First-principles data

ωB97M-V//r2SCAN+rVV10 run on bare amorphous HfO2, etch step *Hf + *OH + HF(g) → *Hf-F + H2O(g) (HF turning OH into H2O; once the site has reacted with 1 HF), 1.19 nm² cell (remark: not checked against measurements; one patch of a glass that a learned potential made) finished: adsorption energy before reaction (negative if bound) = -0.48 eV, reaction energy (from the separated reactants to the separated products) = -0.08 eV, reaction energy (from the separated reactants to the adsorbed products, before desorption) = -0.46 eV, desorption energy of the gaseous product = 0.38 eV
r2SCAN on r2SCAN+rVV10 geometries run on adsorbate-free W(110), N atom (in C4H12N2Sn; bonded to 2 C and Sn, and to W of the surface) of reacted Sn(NMe2)4 (split into C4H12N2Sn (on W) and 2 × C2H6N (on W)), adsorbed at a surface density of 0.88 × 10¹⁴ per cm² (remark: other products may be lower) finished: Bader charge of N (ground state) = -1.27 e, Bader charge of N (with the core hole, counting its charge) = -1.21 e, adsorbate's gain of Bader electrons with the core hole (which overstates the charge transfer) = 0.67
RPBE//r2SCAN+rVV10 run on Ir(111) surface carrying 11.8 adsorbed bromine atoms per nm², with no termination before adsorption, simulation cell with a 0.76 nm² cross-section parallel to the surface (remark: a rebuilt layer, which a real surface needn't reach; r2SCAN+rVV10 missed its lab check on level shifts) finished: work function = 6.02 eV, change in work function from the unmodified surface = 0.66 eV
r²SCAN run on a-InGaZnO4 obtained at a quenching rate of 3 K ps⁻¹, O atom (bonded to 1 Ga and 2 Zn; 2.58 Å from the defect) at interstitial H (charge -1; as H on metal; nearest metals Zn at 1.7 Å, Zn at 1.9 Å, In at 2.2 Å, Ga at 2.7 Å and Ga at 3.1 Å) (remark: not checked against measurements; a learned potential made the glass; usually not the lowest form at this charge; includes a lasting rearrangement of the glass; without the cell's charged background, about 0.2 eV higher per unit of positive charge; with the core hole its sign may differ) finished: initial-state O 1s binding-energy shift (relative to its element's mean in the defect-free film) = -0.42 eV, initial-state O 1s binding-energy shift (relative to the same atom without the defect) = -0.13 eV